Computed values

K3Co2Cl2F5 in Imm2
functional: r²SCAN+U
magnitude of e²qQ/h at the Cl site: 14.8 MHz
highest ν_NQR(Cl): 7.41 MHz

MnCuAu2 in Pmmn
functional: r2SCAN meta-GGA
magnitude of e²qQ/h at the Cu site: 6.48 MHz
highest ν_NQR(Cu): 3.29 MHz

CeNiGe in P63/mmc
functional: r2SCAN meta-GGA
magnitude of e²qQ/h at the Ge site: 10.0 MHz
highest ν_NQR(Ge): 1.67 MHz

Ba(BF4)2 in C2/m
functional: r2SCAN meta-GGA
magnitude of e²qQ/h at the B site: 0.168 MHz
highest ν_NQR(B): 0.094 MHz

LiRu2B2 in P4/mbm
functional: r2SCAN meta-GGA
magnitude of e²qQ/h at the Ru site: 23.1 MHz
highest ν_NQR(Ru): 6.43 MHz
EFG tensor eigenvalue Vzz for B: -0.01 ×10²¹ V/m²

Rb2ReF6 in P-3m1
functional: r2SCAN meta-GGA
magnitude of e²qQ/h at the Re site: 313 MHz
highest ν_NQR(Re): 93.8 MHz
EFG tensor eigenvalue Vzz for F: 10.6 ×10²¹ V/m²
F-site field-gradient asymmetry parameter: 0.08

ordered Hf2Ga0.5Al0.5C in P-6m2
functional: r2SCAN meta-GGA
magnitude of e²qQ/h at the Al site: 18.3 MHz
highest ν_NQR(Al): 5.49 MHz
EFG tensor eigenvalue Vzz for C: 0.31 ×10²¹ V/m²
C-site field-gradient asymmetry parameter: 0.00

NaInGeSe4 in I-4
functional: r²SCAN+rVV10
magnitude of e²qQ/h at the In site: 228 MHz
highest ν_NQR(In): 37.9 MHz
EFG tensor eigenvalue Vzz for Ge: 1.18 ×10²¹ V/m²
Ge-site field-gradient asymmetry parameter: 0.00
magnitude of e²qQ/h at the Ge site: 5.59 MHz
highest ν_NQR(Ge): 0.931 MHz

C13H11CuNO4 in Cc
functional: r²SCAN+rVV10
magnitude of e²qQ/h at the Cu site: 36.1 MHz
highest ν_NQR(Cu): 18.4 MHz

ScAg3Al2 in P63/mmc
functional: r2SCAN meta-GGA
magnitude of e²qQ/h at the Al site: 8.16 MHz
highest ν_NQR(Al): 2.45 MHz

CaCrO3 in C2/c
functional: r²SCAN+U
magnitude of e²qQ/h at the Cr site: 24.6 MHz
highest ν_NQR(Cr): 12.5 MHz

CsHSO4 in P21/m
functional: r2SCAN meta-GGA
magnitude of e²qQ/h at the H site: 0.030 MHz
highest ν_NQR(H): 0.028 MHz
EFG tensor eigenvalue Vzz for S: -4.14 ×10²¹ V/m²
S-site field-gradient asymmetry parameter: 0.78
magnitude of e²qQ/h at the S site: 6.94 MHz
highest ν_NQR(S): 3.81 MHz

TaPt8Zn2 in C2/m
functional: r2SCAN meta-GGA
magnitude of e²qQ/h at the Zn site: 6.47 MHz
highest ν_NQR(Zn): 1.87 MHz

V2In in I4/mmm
functional: r2SCAN meta-GGA
magnitude of e²qQ/h at the In site: 220 MHz
highest ν_NQR(In): 36.7 MHz

Na2Cr2VTe6 in C2/m
functional: r²SCAN+rVV10
magnitude of e²qQ/h at the Cr site: 2.59 MHz
highest ν_NQR(Cr): 1.32 MHz
EFG tensor eigenvalue Vzz for V: -6.70 ×10²¹ V/m²
V-site field-gradient asymmetry parameter: 0.37
magnitude of e²qQ/h at the V site: 8.42 MHz
highest ν_NQR(V): 1.78 MHz

CoCrF5 in Immm
functional: r²SCAN+U
magnitude of e²qQ/h at the Cr site: 2.28 MHz
highest ν_NQR(Cr): 1.26 MHz

MnCo4 in I4/m
functional: r2SCAN meta-GGA
magnitude of e²qQ/h at the Co site: 24.8 MHz
highest ν_NQR(Co): 5.05 MHz

CaIr2Zn2B in P4/mmm
functional: r2SCAN meta-GGA
magnitude of e²qQ/h at the Zn site: 18.3 MHz
highest ν_NQR(Zn): 5.48 MHz
EFG tensor eigenvalue Vzz for B: 2.12 ×10²¹ V/m²
B-site field-gradient asymmetry parameter: 0.00
magnitude of e²qQ/h at the B site: 2.08 MHz
highest ν_NQR(B): 1.04 MHz

Li2Cu2ZrSe4 in C2/m
functional: r2SCAN meta-GGA
magnitude of e²qQ/h at the Cu site: 5.61 MHz
highest ν_NQR(Cu): 2.82 MHz
EFG tensor eigenvalue Vzz for Zr: 3.14 ×10²¹ V/m²
Zr-site field-gradient asymmetry parameter: 0.81
magnitude of e²qQ/h at the Zr site: 13.4 MHz
highest ν_NQR(Zr): 3.65 MHz

Ag3HfBr2F6 in C2/m
functional: r2SCAN meta-GGA
magnitude of e²qQ/h at the Br site: 185 MHz
highest ν_NQR(Br): 95.4 MHz

RbLiZrSe3 in P21/m
functional: r²SCAN+rVV10
magnitude of e²qQ/h at the Li site: 0.023 MHz
highest ν_NQR(Li): 0.012 MHz
EFG tensor eigenvalue Vzz for Zr: -3.54 ×10²¹ V/m²
Zr-site field-gradient asymmetry parameter: 0.28
magnitude of e²qQ/h at the Zr site: 15.1 MHz
highest ν_NQR(Zr): 4.45 MHz

CaPd8Zn4 in I4/mmm
functional: r2SCAN meta-GGA
magnitude of e²qQ/h at the Zn site: 10.4 MHz
highest ν_NQR(Zn): 3.10 MHz

Sc3Zn2Al2 in C2/m
functional: r2SCAN meta-GGA
magnitude of e²qQ/h at the Al site: 3.48 MHz
highest ν_NQR(Al): 1.00 MHz

CaMg3Cu in Cmmm
functional: r2SCAN meta-GGA
magnitude of e²qQ/h at the Cu site: 6.65 MHz
highest ν_NQR(Cu): 3.75 MHz